When the gas-phase reaction [BH2(NEt2)]2 → 2 BH2(NEt2) is calculated with a collision-limit estimate on ωB97M(2)//PBE0-D3(BJ) (remark: not checked against measurements), the log10 of the upper limit to the high-pressure-limit rate constant (s⁻¹) at 200 °C is 11.7. We ran optB88-vdW//rev-vdW-DF2 on HCOOH adsorbed on Rh(111) already carrying 3.0 CH2CHCH2 adsorbates per square nanometre (simulation cell of 1.01 nm² in the surface plane) (remark: the same calculation in rev-vdW-DF2 missed its lab check on clean surfaces) and found that its binding energy to the surface (negative if bound) is -0.59 eV. We ran PBEsol ΔSCF on r2SCAN+rVV10 geometries on a C atom (bonded to 3 H and C; one of 3 alike) of intact adsorbed (2,4-dimethylpentadienyl)(ethylcyclopentadienyl)ruthenium on surface of dried amorphous SiO2, with exposed Si atoms under strain and 1.4 free OH per square nanometre (adsorbate coverage of 0.69 per nm²) (remark: its lab check passed, but had no case like this; one small patch, and a learned potential made the glass; the surface is metastable, as it has a lower form) and found that its BE(C 1s) relative to E_vac of the surface prior to adsorption (single-line experimental calibration) is 291.24 eV. When Al(N(CH3)2)3 adsorbed on Al/Ir-terminated IrAl(110) is calculated with r2SCAN+rVV10//rev-vdW-DF2 (remark: the same calculation in rev-vdW-DF2 missed its lab check on binding energies), the ΔG_ads (harmonic approximation, 200 °C, 10 Pa) is -1.66 eV, the ΔG_ads (harmonic approximation, 300 °C, 10 Pa) is -1.35 eV and the ΔG_ads (harmonic approximation, 400 °C, 10 Pa) is -1.05 eV. We ran optB88-vdW//rev-vdW-DF2 on the surface reaction CH3C(O)NCH_ads → CH3C(O)N_ads + CH_ads over Ni(111) (remark: the same calculation in rev-vdW-DF2 missed its lab check) and found that its intrinsic activation energy of the surface step, from the adsorbed reactant is 0.96 eV. We ran RPBE on lithium metatantalate in R3c, No. 161 (LiNbO3-type, uniaxial strain perpendicular to (0001), lateral lattice parameters fixed) and found that its σ_true at 1.2% tensile strain is 2.74 GPa, its σ_true at 3% tensile strain is 6.52 GPa, its σ_true at 6% tensile strain is 11.9 GPa and its σ_true at 9% tensile strain is 16.2 GPa. We ran RPBE ΔSCF on r2SCAN+rVV10 geometries on an N atom (bonded to N) of intact adsorbed N2 on Ir(111)-(2×2) with 0.25 ML of O in fcc sites (adsorbate coverage of 0.98 per nm²) and found that its N 1s core-level binding energy (CLBE, Fermi-level reference, aligned to one measured peak) is 398.84 eV. We ran HSE06 on r2SCAN geometries on an In atom (neighbours O at 2.07, 2.16, 2.17, 2.26 and 2.26 Å; nearest metal Ga at 2.91 Å; 3.69 Å from the defect) at an O vacancy holding one H (charge 0; as H on metal; the missing O was bonded to 1 In and 2 Zn; nearest metals Zn at 1.8 Å, Zn at 2.2 Å, Zn at 2.8 Å, In at 3.0 Å and Zn at 3.3 Å) in amorphous mixed oxide of indium, gallium and zinc in the atomic proportions 1:1:2 (remark: a learned potential made the glass; it may ionize in a larger cell; this form is never the stable one in HSE06) and found that its s-orbital spin population in the atom's PAW sphere is 0.038 electrons, its p-orbital spin population in the atom's PAW sphere is 0.027 electrons and its local d spin magnetization in the PAW sphere is 0.009 electrons. We ran ωB97X-D3(BJ) on gaseous Al(OiPr)2⁺ (singlet, rearranged, cation of: diisopropoxoaluminium) and found that its minimum Al-O distance is 1.620 Å. When WCl5 adsorbed on a full inhibitor layer of (dimethylamino)trimethylsilane (bound by SiMe3(NMe2) + H* → SiC3H9* + C2H7N; 2.7 per nm²), less one molecule per cell, on a-Al2O3 with a surface OH coverage of 7.2 per nm² (at a gas pressure of 10 Pa, in a 1.11 nm² simulation cell) is calculated with transition-state theory on HSE06-D3(BJ)//r2SCAN+rVV10 (remark: not checked against measurements; one patch of a glass that a learned potential made; the slab has a lower form; with estimated vibrations), the base-10 logarithm of the equilibrium fractional coverage of the intact adsorbate at 400 °C, without reactions is -2.1. We ran rev-vdW-DF2//r2SCAN+rVV10 on the reaction Hf(NMe2)4 → C8H23HfN4* + H* (by C-H scission; Hf(NMe2)4 = tetrakis(dimethylamido)hafnium) at a full inhibitor layer of pivalic acid (bound by tBuCOOH → C5H9O2* + ½ H2; 3.4 per nm²) on clean (111) surface of copper (lateral cell area: 1.48 nm²) (remark: not checked against measurements; the inhibitors move aside, over an unknown barrier) and found that its E_TS − E(separated reactants) is 1.32 eV and its ΔE‡ (from the adsorbed state) is 1.85 eV. When Ir_3 cluster on 1L-MoTe2 (most favorable adsorption geometry found, cluster unreacted with the surface) is calculated with rev-vdW-DF2 (remark: the same calculation in r2SCAN+rVV10 missed its lab check; rests on an intact structure that is metastable against reacting with the surface; a cluster changed between flat and heaped in this method; the flat form isn't level), the average adatom–adatom binding energy per atom of the cluster, isolated-adatom reference (positive = attractive) is 0.85 eV, the E_detach (one atom to an isolated adatom) is 2.00 eV, the E/atom above the bulk metal is 3.20 eV and the average binding energy per atom of the supported cluster, free-atom reference (positive = bound) is 4.51 eV. We ran PBE0-D3(BJ)//ωB97X-D3(BJ) on the gas-phase dissociation Zn(NHtBu)2 → Zn(NHtBu) + NHtBu (remark: not checked against measurements) and found that its bond cleavage energy at 0 K is 3.26 eV. We ran r2SCAN+rVV10 on (Mg, Sn)-codoped w-AlN with Mg on 25% and Sn on 25% of cation sites (σ = 0, single SQS configuration, Al24Mg12Sn12N48) and found that its mean basal-plane Born effective charge of Al (⊥ c) is 2.56 e, its mean BEC of Al along c is 2.67 e, its mean basal-plane Born effective charge of Mg (⊥ c) is 1.85 e, its mean BEC of Mg along c is 1.97 e, its mean basal-plane Born effective charge of Sn (⊥ c) is 3.20 e and its mean BEC of Sn along c is 3.48 e. When the gas-phase reaction CH3C(CH3)NC(CH3)O → CH3C(CH3)NCO + CH3 is calculated with CCSD(T)//PBE0-D3(BJ), the molar enthalpy of reaction at 298 K is 313.1 kJ mol⁻¹. We ran PW6B95-D3(BJ)//ωB97X-D3(BJ) on gas-phase silyl group transfer between PtCl2(CO)2 and SiH2Cl2 producing Pt(SiHCl2)Cl(CO)2 and HCl (remark: not checked against measurements) and found that its enthalpy change from reactants to products at 298 K is -31.0 kJ mol⁻¹. When a Zn atom (neighbours O at 1.89, 1.92, 1.95 and 2.09 Å; nearest metal Ga at 2.91 Å; 2.39 Å from the defect) at interstitial H (charge +1; as a hydroxyl; nearest metals Zn at 2.4 Å, Zn at 2.6 Å, In at 2.7 Å, In at 2.7 Å and In at 2.8 Å) in amorphous mixed oxide of indium, gallium and zinc in the atomic proportions 2:2:1 is calculated with LAK ΔSCF on r2SCAN geometries (remark: not checked against measurements; a learned potential made the glass; without the cell's charged background, about 0.2 eV higher per unit of positive charge), the Zn 2p core-level shift (CLS) from the mean Zn binding energy in the pristine film is 0.09 eV. When A15 AuZr3 (r2SCAN-relaxed structure) is calculated with HSE06 + Boltzmann transport with a constant mean free path (remark: not checked against measurements), the transverse ordinary magnetoresistance Δρ/ρ_0 (three-axis mean, B × mean free path = 100 T·nm) is 2.1 %, the transverse ordinary magnetoresistance Δρ/ρ_0 (three-axis mean, B × mean free path = 1000 T·nm) is 57 %, the longitudinal orbital magnetoresistance Δρ/ρ at Bℓ = 100 T nm, averaged over three axes is 0.81 % and the longitudinal orbital magnetoresistance Δρ/ρ at Bℓ = 1000 T nm, averaged over three axes is 9.5 %. When an interstitial As atom in InAl7N8 (indium aluminum nitride) in Cm, No. 8 (atomically ordered alloy) is calculated with DD-RSH-CAM (remark: a lower state may be missing; this method missed its lab check on levels), the free-to-bound emission linewidth at 300 K (electron capture in charge state +1) is 0.60 eV. When TiO2 (anatase, 8 f.u.) with Gd on 1 of the Ti sites and 1 H in interstitial positions (space group P1, fully optimized lattice, most stable atomic arrangement found, axes referred to ideal anatase with a ≤ b) is calculated with DFT (LDA) (remark: the same calculation in PBEsol on the r2SCAN+rVV10 structure missed its lab check), the high-frequency dielectric constant along a is 5.94, the relative permittivity at optical frequencies for E ∥ b is 6.32 and the electronic (ion-clamped) permittivity along c is 5.69. We ran r2SCAN+rVV10 on a vacuum-separated HfO2 (010) slab containing 6 cation planes and constructed from the non-centrosymmetric orthorhombic structure (space group Pca2_1) (polar axis along [001], (1×2) surface cell, no adsorbates) (remark: not checked against measurements) and found that its mean effective coordination number CN_eff for cation plane 1 from the top surface and its counterpart from the bottom surface is 5.4, its mean effective coordination number CN_eff for cation plane 2 from the top surface and its counterpart from the bottom surface is 6.8 and its mean effective coordination number CN_eff for cation plane 3 from the top surface and its counterpart from the bottom surface is 6.9. When electron-impact dissociative attachment of NHCl gas forming NH and Cl⁻ is calculated with ωB97M-V//ωB97X-D3(BJ) (remark: not checked against measurements), the thermochemical onset at 0 K is -0.90 eV. We ran DFT (r2SCAN) on an added Ru atom in a-Zr2Al2O7 (charge q = +2, average of all cells) (remark: a learned potential made the glass) and found that its Bader net charge q_B of Ru at the initial site of the migration path is 1.05 e, its net magnetic moment (spin) before the hop is 0 Bohr magnetons, its distance between Ru and the closest neighboring atom in the initial configuration for migration is 2.04 Å and its glass strain energy at the initial minimum of the migration path is 1.98 eV. We ran DFT (r2SCAN) on layered hexagonal (held flat) GaN with Yb on 8.33% of the cation sites (stress-free, one quasi-random Ga44Yb4N48 cell) (remark: not checked against measurements) and found that its unit-cell dimension a is 3.358 Å and its cell length c is 4.736 Å. We ran r2SCAN molecular dynamics on one impact of a neutral 25 eV Ar atom on bare Si(100), with buckled dimers (p(2×2)) (incident along the normal, on a line that passes 1.79 Å from Si at the top and 0.84 Å from Si 1.4 Å below the top, slab at 0 K, depths below the host's highest atom, negative above it) (remark: one trajectory, not a mean) and found that its net potential-energy increase ΔE_p after 420.7 fs is 8.19 eV and its net potential-energy increase ΔE_p after 462.7 fs is 8.88 eV. When the gas-phase ion-pair formation e⁻ + Ti(OiPr)2 → Ti(OiPr)⁺ + OiPr⁻ + e⁻ is calculated with B2GP-PLYP-D3(BJ)//ωB97X-D3(BJ) (remark: not checked against measurements), the thermochemical onset at 0 K is 9.27 eV. When a surface In atom (bonded to 4 O, and to Cl of the adsorbate; 1.0 Å below the adsorbate-free surface's top heavy atom) beside reacted MoO2Cl2 (split into ClMoO2 (on In and O) and Cl (on In)) on adsorbate-free In2O3(111) in the bixbyite structure (adsorbate coverage of 0.56 per nm²) is calculated with r2SCAN+rVV10 (remark: other products may be lower), the shortest In–O bond length is 2.08 Å, the length of the longest indium–oxygen bond is 2.12 Å and the In–Cl bond length to the adsorbate is 2.59 Å. When the gas-phase ion-pair formation e⁻ + OsBr4 → OsBr3⁺ + Br⁻ + e⁻ is calculated with B2GP-PLYP-D3(BJ)//ωB97X-D3(BJ) (remark: not checked against measurements; a ground state's spin is unsure), the thermochemical onset at 0 K is 7.79 eV. We ran transition-state theory on rev-vdW-DF2//r2SCAN+rVV10 on the reaction Ru(dmbd)(CO)3 → Ru(CO)3* + dmbd* (Ru(dmbd)(CO)3 = tricarbonyl(2,3-dimethylbutadiene)ruthenium) at a full inhibitor layer of butanal (bound by butanal → C4H7O* + ½ H2; 5.6 per nm²) on clean (100)-oriented TiN surface (at a gas pressure of 10 Pa, in a 1.78 nm² simulation cell) (remark: not checked against measurements; from a constrained structure, not a true saddle; the final products' energy is unknown; the inhibitors move aside, over an unknown barrier; with estimated vibrations) and found that its base-10 logarithm of the per-site net rate in s⁻¹ at 150 °C, assuming no competing reactions is -65.4, its base-10 logarithm of the per-site net rate in s⁻¹ at 250 °C, assuming no competing reactions is -53.5 and its base-10 logarithm of the per-site net rate in s⁻¹ at 350 °C, assuming no competing reactions is -45.5. When Pca2₁ Hf0.5Zr0.5O2 ((001) layer strained biaxially by -1%, random alloy modelled by a single Hf16Zr16O64 SQS, no domain walls, long axis as 1 and polarization direction as 3, fluorite taken as the nonpolar reference) is calculated with DFT-PBEsol (remark: not checked against measurements), the piezoelectric strain coefficient d33,f of a clamped thin film, normal to the film plane is -2.89 pm/V. We ran r2SCAN on r2SCAN+rVV10 geometries on a free-standing (001) film of 6 cation layers cut from anatase (I41/amd) TiO2 (2×2 cell, with 1 × (O replaced by 2 Cl) on each face per 57 Å² cell) (remark: not checked against measurements) and found that its specific surface energy (mean of both faces, relative to the crystal and free HCl and H2O at 0 K) is 0.70 J/m², its reaction energy relative to the bare film per O replaced by 2 Cl, consuming HCl and releasing H2O (negative if favorable) is -1.702 eV and its absolute difference in E_vac between the top and bottom surfaces is 0.00 eV. We ran hybrid DFT (HSE06) on a Zr-site vacancy in monoclinic zirconium oxide (net spin moment: 0 μB for charge 0, 1 μB for charge -1) (remark: a lower electronic state was found; such values missed their lab check) and found that its structural relaxation energy of the q = 0 state from the atomic positions of the q = -1 state is 2.35 eV.